DFT results

## LaNiAs in I4_1md
DFT (r2SCAN) results
remark: metallic, and in good metals electrons carry most of the heat
Pugh's ductility index (B/G): 2.29
longitudinal wave speed c_L: 4.71 km/s
speed of sound (transverse waves): 2.47 km/s
v_m: 2.76 km/s
Debye temperature T_D: 300 K
glass limit of κ_lat: 0.72 W m-1 K-1

## AgAlSe2 in P4_2/m
r2SCAN+rVV10 results
single-crystal elastic constant C16: 1.1 GPa

## Cs2Lu2Sb2S in I4/mmm
r2SCAN+rVV10 results
solar energy absorption of an opaque layer: 71 %
daylight transmission at 10 nm thickness: 52 %
hyperbolic window width: 0.00 eV
mean imaginary part of the interband dielectric function from 800 to 2500 nm: 2.6

## KOs(PO4)2 in R-3
DFT (r2SCAN) results
max. atomic-sphere spin moment m_s: 1.34 μB

## ZrPt2Cu2 in C2/m
DFT (r2SCAN) results
plasma frequency: 4.83 eV
square root of the mean-square Fermi velocity: 5.37 ×10⁵ m/s
figure of merit ρ_0λ: 12.0 ×10⁻¹⁶ Ω m²
lowest plasma frequency ω_p: 3.98 eV
largest principal value of ω_p: 5.22 eV
ρλ along the most favorable axis: 10.4 ×10⁻¹⁶ Ω m²

## RbCd(SO4)2 in P-3
DFT (r2SCAN) results
EFG tensor eigenvalue V_zz for S: -1.87 ×10²¹ V/m²
S quadrupolar asymmetry parameter η_Q: 0.00
size of the S NMR quadrupolar coupling C_Q: 3.13 MHz
highest pure quadrupole resonance frequency of sulfur: 1.57 MHz

## FeNb4Te4 in Pbam
r2SCAN+rVV10 results
magnetization M: 0.22 μB per atom

## NaCeNiS3 in Cmcm
DFT (r2SCAN) results
formation energy per atom: -1.47 eV/atom